Computed values

According to HSE06, the hafnium tin oxide HfSn2O6 (P-31m, No. 162) has a lowest optical phonon at the zone centre (negative if imaginary) of 108.0 cm⁻¹.
At the PBEsol level, Lu2Ni2Ga intermetallic (Immm, No. 71) shows a theoretical band gap of 0.00 eV.
According to LDA, wurtzite GaSb has a volume of 28.0 Å³ per atom.
According to PBEsol, BeZnSi2As4 (I-4, No. 82) has a lowest optical phonon at the zone centre (negative if imaginary) of 91.44 cm⁻¹.
At the r2SCAN level, the strontium magnesium carbide SrMgC4 (Cmmm, No. 65) shows a volume of 17.0 Å³ per atom.
At the SevenNet-0 (machine-learned potential) level, TiZn2 intermetallic (P-62m, No. 189) shows an elastic constant C44 of 37.03 GPa, a Poisson's ratio (Hill average) of 0.364, a longitudinal speed of sound in a polycrystal of 4.728 km/s, a transverse speed of sound in a polycrystal of 2.188 km/s and an elastic Debye temperature of 297.7 K.
According to GFN1-xTB (tight binding), Sn2Ge7Si3 (P3m1, No. 156) (shear strain of +4.5% between the [1-100] and [11-20] directions) (remark: without LO-TO splitting) has a top optical phonon of 426 cm⁻¹.
According to r2SCAN, MgY2SiO6 (I4/m, No. 87) (fixed MgLa2SiO6 cell) has a mean distance to the nearest neighbour of 1.947 Å and a mean distance from the Y site to its 12 nearest neighbours of 2.712 Å.